Q: What does DFT (r2SCAN) give for a lutetium dopant on a scandium site (Lu_Sc) in ScRhCu4 (F-43m, No. 216) (substitution level 1/4)?
A: The substitution energy is 0.0 eV.

Task: estimate the DFT (LDA) result for a zinc dopant on an aluminum site (Zn_Al) (next to 4 N) in Al3N2As (P63mc, No. 186) (substitution level 1/24) (remark: doubtful: it includes the strain energy of another functional's geometry).
Answer: substitution energy 0.7 eV

Task: estimate the DFT-PBEsol result for CoPt (P21/m, No. 11).
Answer: lattice constant a 2.657 Å, lattice constant b 4.016 Å, lattice constant c 5.031 Å, density 16.29 g/cm³, mean distance to the nearest neighbour 2.474 Å and mean distance from Pt to its 13 nearest neighbours 2.700 Å
Experiment gives CoPt (phase not stated) a density of 15.74 g/cm³ (annealed, partially ordered).

Q: What does hybrid DFT (HSE06) give for Mo4Al3SiGe4 (Imm2, No. 44) (remark: doubtful: it includes the strain energy of another functional's geometry)?
A: The energy of mixing from MoAlGe and MoSiGe in the I4mm structure is -8.714 meV/atom.

Q: What does SevenNet-0 (machine-learned potential) give for Co5Cu2 (Immm)?
A: The bulk modulus is 175 GPa.

Q: What does DFT (LDA) give for ordered Ga0.5Al0.5Sb (I-42d, No. 122) (remark: doubtful: it includes the strain energy of another functional's geometry)?
A: The formation energy is -0.2 eV per atom.

Q: What does r2SCAN+SOC give for a zirconium dopant on a hafnium site (Zr_Hf) (site 3 of 3) in Hf5TiC6 (P4/mmm, No. 123) (substitution level 1/20)?
A: The density of states within about 0.4 eV of the Fermi level is 0.126 states/eV per atom.

Task: estimate the r2SCAN+D4 result for a neutral copper-site vacancy (V_Cu) in CaCu2Al (P63/mmc, No. 194) (simulation box of 32 atoms).
Answer: density of states within about 0.4 eV of the Fermi level 0.443 states/eV per atom

Task: estimate the GAM result for a phosphorus dopant on an oxygen site (P_O) in cubic double perovskite Sr2AlNbO6 (substitution level 1/24).
Answer: calculated widest gap near the Fermi level 1.944 eV and calculated gap between filled and empty levels 0.000 eV

Q: What does hybrid DFT (HSE06) give for Mg substituting for In in BaAuIn2Ge (I4mm) (1 in 10) (remark: doubtful)?
A: The substitution energy is -0.2 eV.

Task: estimate the DFT (r2SCAN) result for BaPdPb3 (Fmm2, No. 42).
Answer: volume 30 Å³ per atom

Q: What does DFT (r2SCAN) give for an arsenic dopant on a germanium site (As_Ge) (site 2 of 4) in Sn3Ge4 (R-3m, No. 166) (substitution level 1/24)?
A: The lattice constant a is 4.301 Å, the lattice constant c is 73.84 Å, the mean distance from the doped site to its 4 nearest neighbours is 2.703 Å and the change in volume per atom is 0.702 %.

Q: What does hybrid DFT (HSE06) give for rock-salt YS (Fm-3m, No. 225)?
A: The density of states within about 0.4 eV of the Fermi level is 0.382 states/eV per atom.

Q: What does r2SCAN+D3(BJ) give for a tin dopant on an arsenic site (Sn_As) (site 1 of 2) in In3As2Sb (P63mc, No. 186) (substitution level 1/12)?
A: The substitution energy is 1.3 eV.

Task: estimate the AM05 result for a neutral neptunium-site vacancy (V_Np) in NpAs2 (P4/nmm, No. 129) (simulation box of 24 atoms).
Answer: density of states within about 0.4 eV of the Fermi level 1.869 states/eV per atom, spin polarisation near the Fermi level 67.95 % and largest spin moment on one atom 2.833 μB

Task: estimate the DFT-PBEsol result for neutral interstitial oxygen (O_i) in ordered Hf0.25Ti0.75O2 (C222, No. 21) (simulation box of 36 atoms) (remark: doubtful: a label or description may not fit the structure that was computed).
Answer: calculated widest gap near the Fermi level 2.405 eV

Task: estimate the DFT (r2SCAN) result for the (100) Ag2ZnSiO4 surface (I-4, No. 82) (12.4 Å thin film).
Answer: surface energy 0.9 J/m²

Task: estimate the HISS result for the (100) ordered In0.5Al0.5Se surface (P-1, No. 2) (14.8 Å thin film).
Answer: ionization potential 5.3 eV

Q: What does hybrid DFT (HSE06) give for HfZrO2 (P321)?
A: The volume is 13 Å³ per atom.

Task: estimate the r2SCAN+rVV10 result for a neutral lithium interstitial defect (Li_i) in RbScCr2O8 (C2/m, No. 12) (simulation box of 36 atoms).
Answer: net spin moment of the cell 1 μB and largest spin moment on one atom 0.765 μB

Q: What does HSE12 give for a neutral scandium-site vacancy (V_Sc) in BaSc2HfO6 (Pmc21, No. 26) (simulation box of 40 atoms)?
A: The calculated widest gap near the Fermi level is 2.601 eV, the calculated gap between filled and empty levels is 2.056 eV, the net spin moment of the cell is 3 μB and the largest spin moment on one atom is 0.706 μB.

Q: What does DFT (r2SCAN) give for the (110) Sc2HfGa surface (P4/mmm, No. 123) (4.5 Å thin film)?
A: The mean distance to the nearest neighbour is 2.863 Å, the distance between the film's outermost nuclei is 2.315 Å and the shortest distance between two atoms is 2.856 Å.

Task: estimate the r2SCAN+rVV10 result for LaYNi2O5 (Pm, No. 6).
Answer: mean electron effective mass 2.21 electron masses

Task: estimate the DFT-PBEsol result for a (10-10) film of Zr3CoNi2Al3 (about 12 Å thick (on the ordered crystal's own axes), with Pd for the outermost Ni).
Answer: density of states within about 0.2 eV of the Fermi level 0.804 states/eV per atom